Compound	Space group	System	Functional	Remark	Result
HfTaCN	#166	(112̄0) slab, 7.9 Å thick	HSE	-	DOS within ~0.2 eV of E_F 0.379 states/eV per atom
CsRb₄I₅	#166	-	PET-OMat-S (machine-learned potential)	-	c44 6.72 GPa; Poisson's ratio (Hill) 0.286; longitudinal wave velocity of the polycrystalline aggregate 2.084 km/s; v_t (polycrystal) 1.140 km/s; Debye temperature from elastic wave velocities 100.1 K
Zr₃C	#166	(112̄0) slab, 9.7 Å thick	GAM	doubtful: it includes the strain energy of another functional's geometry	specific surface energy 2.3 J m⁻²
GaAlSb₂	#21	Sb_Ga (q = 0) defect (site 1 of 2), 24-atom simulation cell	HSE	-	calculated HOMO-LUMO energy gap ΔE_HL 0.000 eV